We ran transition-state theory on optB88-vdW//r2SCAN+rVV10 on the reaction [C5H7O2]* + Ta(NMe2)5 → NMe2* + [C5H7O2]Ta(NMe2)4* (Ta(NMe2)5 = pentakis(dimethylamido)tantalum) at a full inhibitor layer of acetylacetone (enol) (bound by Hacac → C5H7O2* + ½ H2; 2.7 per nm²) on bare Cu(111) (1.48 nm² cell, gas at 10 Pa) (remark: not checked against measurements; from a constrained structure, not a true saddle; with estimated vibrations) and found that its log10 of the rate constant from the adsorbed state in s⁻¹ at 250 °C is 0.8.

When the reaction AsH3 → AsH2* + H* on a-HfO2 with a surface OH coverage of 6.7 per nm² (1.19 nm² periodic slab, gas held at 10 Pa) is calculated with transition-state theory on ωB97M-V//r2SCAN+rVV10 (remark: r2SCAN+rVV10 missed its lab check on sticking probabilities; one patch of a glass that a learned potential made; with estimated vibrations), the log10 of the rate constant from the adsorbed state in s⁻¹ at 250 °C is -8.7.

We ran transition-state theory on HSE06-D3(BJ)//r2SCAN+rVV10 on the reaction N-[C4H8O]* + RuCp2 → N-Ru(C5H5)* + [C4H8O]C5H5* (RuCp2 = bis(cyclopentadienyl)ruthenium) at a full inhibitor layer of butanal (bound by butanal → C4H8O*; 0.9 per nm²) on NH2/NH-terminated amorphous Si3N4 (4.3 NH2/nm², 4.3 NH/nm²) (1.16 nm² periodic slab, gas held at 10 Pa) (remark: not checked against measurements; a higher saddle may lie on the way; from a constrained structure, not a true saddle; its edge-sharing tetrahedra may be unusually reactive; one patch of a glass that a learned potential made; the slab has a lower form; with estimated vibrations) and found that its log10 of the rate constant from the adsorbed state in s⁻¹ at 250 °C is -30.5.

We ran transition-state theory on HSE06-D3(BJ)//r2SCAN+rVV10 on the reaction [C2H3O2]* + Mo(NMe2)4 → NMe2* + [C2H3O2]Mo(NMe2)3 (Mo(NMe2)4 = tetrakis(dimethylamido)molybdenum) at a full inhibitor layer of acetic acid (bound by AcOH + OH* → C2H3O2* + H2O; 3.4 per nm²), less one molecule per cell, on a-SiO2 with a surface OH coverage of 4.1 per nm² (1.45 nm² periodic slab, gas held at 10 Pa) (remark: not checked against measurements; from a constrained structure, not a true saddle; one patch of a glass that a learned potential made; the slab has a lower form; with estimated vibrations) and found that its log10 of the rate constant from the adsorbed state in s⁻¹ at 250 °C is 6.4.